{"formula": "substrate-free Hf₀.₅Zr₀.₅O₂ film 8 cation layers thick, cut parallel to the (112) plane of the tetragonal P42/nmc crystal", "case": "orientation given in the axes of a 3.6 × 3.6 × 5.2 Å cell, Hf planes alternating with Zr planes, 1 H₂O per surface, in-plane cell area 37 Å²", "xc": "r2SCAN+rVV10", "remark": "not checked against measurements; it may have no barrier to the lower form; sensitive to the arrangement of H; only metastable", "average cation Bader charge in cation layer 1 (counted from the surface with the higher vacuum level) [e]": 2.64, "average cation Bader charge in cation layer 2 (counted from the surface with the higher vacuum level) [e]": 2.65, "average cation Bader charge in cation layer 3 (counted from the surface with the higher vacuum level) [e]": 2.69, "average cation Bader charge in cation layer 4 (counted from the surface with the higher vacuum level) [e]": 2.67, "average cation Bader charge in cation layer 5 (counted from the surface with the higher vacuum level) [e]": 2.68, "average cation Bader charge in cation layer 6 (counted from the surface with the higher vacuum level) [e]": 2.69}
{"formula": "substrate-free ZrO₂ film 6 cation layers thick, cut parallel to the (110) plane of the tetragonal P42/nmc crystal", "case": "1 O replaced with 1 NH per face per 26 Å² surface unit cell, indices based on a 3.6 × 3.6 × 5.2 Å unit cell", "xc": "r2SCAN+rVV10", "remark": "not checked against measurements; it may have no barrier to the lower form; only metastable", "average Bader charge per cation in cation layer 1 from each surface, both sides averaged [e]": 2.57, "average Bader charge per cation in cation layer 2 from each surface, both sides averaged [e]": 2.68, "average Bader charge per cation in cation layer 3 from each surface, both sides averaged [e]": 2.68}
{"formula": "a free-standing (100) film of 6 cation layers cut from polar orthorhombic (Pca21) HfO2", "case": "polar axis c, with 2 H2O taken up on each face per 25 Å² cell", "xc": "r2SCAN+rVV10", "remark": "not checked against measurements", "average Bader charge per cation in cation layer 1 from each surface, both sides averaged [e]": 2.65, "average Bader charge per cation in cation layer 2 from each surface, both sides averaged [e]": 2.66, "average Bader charge per cation in cation layer 3 from each surface, both sides averaged [e]": 2.66}